| compound | space group | case | method | calculated bandgap [eV] |
|---|---|---|---|---|
| Al2 As1 Bi1 H2 Rb2 | No. 6 | -0.8% uniaxial strain along [010] | HSE06 hybrid DFT | 1.93 |
| As1 K1 Na1 Rb1 | No. 186 | on the lattice of RbKNaSb | HSE06 hybrid DFT | 0.41 |